Computed values

[PET-OMat-S (machine-learned potential)] Sc4Fe in #87, +3% uniaxial strain along [001]: volume per atom = 21.3 Å3/atom